Calculated properties

[GAM] MgLaCuGa (F-43m), Pb substituting for Mg, 1 in 8: density of states within about 0.4 eV of the Fermi energy = 0.504 states/eV per atom
[r2SCAN] Al₈CuRh₂ (C2/m), neutral rhodium vacancy, 33-atom host supercell: density of states within about 0.4 eV of the Fermi energy = 0.277 states/eV per atom
[r2SCAN] RhNi4 (I4/m) (remark: doubtful: the average over energy may be far from the value at the Fermi level itself, and can even change the other way): density of states within about 0.4 eV of the Fermi energy = 1.076 states/eV per atom
[PBEsol] FeGe₂ (iron digermanide) (I4/mcm), nickel at the germanium position, substituted fraction x = 1/16: density of states within about 0.4 eV of the Fermi energy = 0.573 states/eV per atom, spin polarisation near the Fermi level = -23.59 %, net spin magnetic moment per cell = 9.513 Bohr magnetons, maximum atom-resolved spin moment = 1.321 Bohr magnetons
[r2SCAN] Ag₄Ca₂Ga₃Zn (P4̄m2), neutral calcium vacancy, 30-atom host supercell: density of states within about 0.4 eV of the Fermi energy = 0.440 states/eV per atom
[PBEsol] YNi3AuB (P-31m), C substituting for B, 1 in 6: density of states within about 0.4 eV of the Fermi energy = 0.461 states/eV per atom
[SCAN+rVV10] Nb₁₄SnV (P4/mmm), tantalum at the niobium position (site 3 of 5), substituted fraction x = 1/28: density of states within about 0.4 eV of the Fermi energy = 1.102 states/eV per atom
[r²SCAN+rVV10] antiperovskite Cr₃GaN, phosphorus at the nitrogen position, substituted fraction x = 1/8: density of states within about 0.4 eV of the Fermi energy = 0.967 states/eV per atom
[r²SCAN+rVV10] ZrWMo2S8 (P3m1), Bi substituting for Zr, 1 in 4: density of states within about 0.4 eV of the Fermi energy = 0.123 states/eV per atom
[PBEsol] SnSi5 (P3m1): density of states within about 0.4 eV of the Fermi energy = 0.109 states/eV per atom
[r²SCAN+rVV10] Nb2W2STe7 (P3m1): density of states within about 0.4 eV of the Fermi energy = 0.460 states/eV per atom
[HSE06] CaMg₁₁Pd (P1̄), neutral palladium-on-magnesium antisite (next to 2 Ca, 9 Mg and 1 Pd), 26-atom host supercell: density of states within about 0.4 eV of the Fermi energy = 0.413 states/eV per atom
[r2SCAN] Ta3NbW2Ru2 (Pmm2), neutral Ta-on-Ru antisite, 32-atom cell: density of states within about 0.4 eV of the Fermi energy = 0.487 states/eV per atom
[optPBE-vdW] CoFe₂Pt₃ (P4/mmm): density of states within about 0.4 eV of the Fermi energy = 0.937 states/eV per atom, spin polarisation near the Fermi level = -40.17 %, maximum atom-resolved spin moment = 2.791 Bohr magnetons
[PBEsol] TiPt6Sn (P4/mmm), neutral Pt-on-Sn antisite, 32-atom cell: density of states within about 0.4 eV of the Fermi energy = 0.580 states/eV per atom
[v2-sregTM] Ag₃Al₃Cu₂ (P3m1), neutral aluminum vacancy (next to 6 Ag and 6 Al), 32-atom host supercell: density of states within about 0.4 eV of the Fermi energy = 0.304 states/eV per atom
[r²SCAN+rVV10] Co₂RuW (P4/mmm): density of states within about 0.4 eV of the Fermi energy = 0.743 states/eV per atom
[HSE06] La2Pt3Zn2 (P21/m), Ga substituting for Zn, 1 in 8: density of states within about 0.4 eV of the Fermi energy = 0.440 states/eV per atom
[r2SCAN] CoTa₃ (Pm3̄n), gold at the cobalt position, substituted fraction x = 1/8: density of states within about 0.4 eV of the Fermi energy = 0.780 states/eV per atom
[r²SCAN+rVV10] 2H-niobium disulfide, magnesium at the niobium position, substituted fraction x = 1/8 (remark: doubtful: a missing or small moment may come from starting with too little spin, or none): density of states within about 0.4 eV of the Fermi energy = 0.561 states/eV per atom
[r²SCAN+SOC] AgSnBi (R-3m): density of states within about 0.4 eV of the Fermi energy = 0.307 states/eV per atom
[HSE06] Fe2PdB2 (P4/mbm): density of states within about 0.4 eV of the Fermi energy = 0.304 states/eV per atom, spin polarisation near the Fermi level = -44.78 %, maximum atom-resolved spin moment = 3.119 Bohr magnetons
[r2SCAN] GeTiY (I4/mmm): density of states within about 0.4 eV of the Fermi energy = 0.522 states/eV per atom, spin polarisation near the Fermi level = 27.53 %, maximum atom-resolved spin moment = 1.098 Bohr magnetons
[PBEsol] InSb₂Zr (Amm2), titanium at the zirconium position, substituted fraction x = 1/6: density of states within about 0.4 eV of the Fermi energy = 0.388 states/eV per atom